Computed values

## monoclinic Yb3IrC4 in C2/m, No. 12, (001) face
r²SCAN+rVV10 results
WF: 2.52 eV

## CuAl2-type FeSn2, (101) face
DFT-r2SCAN results
WF: 4.29 eV

## Nb4PtZn2 in Cmmm, (130) surface
DFT-r2SCAN results
WF: 4.63 eV

## WB2 in R-3m, (10-11) surface
DFT-r2SCAN results
WF: 4.58 eV

## CaScHf2N4 in Imma, (110) surface
DFT-r2SCAN results
WF: 1.82 eV

## tetragonal Ta3Au2 in I4/mmm, No. 139, (001) face
r²SCAN+rVV10 results
WF: 4.98 eV

## orthorhombic BaIrSi in Cmce, No. 64, (100) face
DFT-r2SCAN results
WF: 1.25 eV

## Ni3Ga2Ge in P63/mmc, (0001) surface, another cut, no spin
DFT-r2SCAN results
WF: 4.64 eV

## tetragonal Sc5Ir4Ga in P4/m, No. 83, (120) face
DFT-r2SCAN results
WF: 3.67 eV

## rhombohedral Ta9Au2 in R-3m, No. 166, (01-18) face
DFT-r2SCAN results
WF: 4.32 eV

## hexagonal NaCaPt6Cu2B2 in P6/mmm, No. 191, (10-12) face
DFT-r2SCAN results
WF: 4.54 eV

## tetragonal NaPd4 in I4/m, No. 87, (312) face
DFT-r2SCAN results
WF: 2.75 eV

## monoclinic Au5Zn in C2/m, No. 12, (001) face
DFT-r2SCAN results
WF: 5.28 eV

## tetragonal Y5Ag2Sb in I4/mcm, No. 140, (310) face
r²SCAN+rVV10 results
WF: 3.31 eV

## monoclinic Fe5Pd3 in C2/m, No. 12, (001) face
DFT-r2SCAN results
WF: 4.37 eV

## ScAgAl3 in Cmmm, (151) surface
DFT-r2SCAN results
WF: 4.06 eV

## cubic KThPt4 in F-43m, No. 216, (110) face
DFT-r2SCAN results
WF: 2.83 eV

## orthorhombic ReFeP in Pnma, No. 62, (100) face, NSP calculation
DFT-r2SCAN results
WF: 4.85 eV

## rhombohedral NaLu6Pt7 in R-3, No. 148, (11-20) face
DFT-r2SCAN results
WF: 3.22 eV

## tetragonal Mg4Ag3Tl in P4/mmm, No. 123, (110) face
DFT-r2SCAN results
WF: 3.97 eV

## tetragonal Ir2Si in P4/nmm, No. 129, (111) face
DFT-r2SCAN results
WF: 5.23 eV

## orthorhombic MnAuB in Cmcm, No. 63, (150) face
DFT-r2SCAN results
WF: 4.82 eV

## B2 RuGa, (210) face
DFT-r2SCAN results
WF: 4.42 eV

## Ti2TaMnCo4 in P4/mmm, (112) surface
DFT-r2SCAN results
WF: 4.40 eV

## Nb6O in Fddd, (103) surface
DFT-PBEsol results
WF: 4.49 eV

## orthorhombic AcPbGe in Cmcm, No. 63, (151) face
DFT-r2SCAN results
WF: 3.03 eV

## SrCu2Ge2 in I4/mmm, (102) surface
DFT-r2SCAN results
WF: 3.24 eV

## WSi in P213, (201) surface
DFT-r2SCAN results
WF: 4.64 eV

## orthorhombic SrRuIn4 in Pmma, No. 51, (101) face
DFT-r2SCAN results
WF: 3.46 eV

## rhombohedral La3YIr2 in R-3m, No. 166, (0001) face
DFT-r2SCAN results
WF: 2.62 eV

## monoclinic Co5Ga in C2/m, No. 12, (100) face
DFT-r2SCAN results
WF: 4.65 eV

## hexagonal Sc2TaSn2N2 in P-6m2, No. 187, (0001) face
DFT-r2SCAN results
WF: 4.84 eV